DFT results

According to r2SCAN+rVV10, the reaction Si-C + NH3 → Si-NH2 + H-C of one molecule with one Si-C bond in amorphous hydrogenated silicon carbonitride (a-SiCN:H) containing 21 at.% hydrogen (Si₄₆N₃₂C₂₆H₂₈ model) (at one 1.96 Å bond picked for a low transition state, with the attacked Si bonded to 1 H and 3 C, and the leaving C to 4 Si at angles of 87°, 99° and 117° to the bond, at the transition state) (remark: the glass is a bond-switching model; other bonds change too; the highest of 2 saddles) has a Bader atomic charge Q of the attacked silicon centre of 2.72 e, a leaving C Bader charge of -2.56 e, a QTAIM charge of the molecule's N atom of -1.44 e and a Bader charge q(H) of the transferred atom of 0.47 e.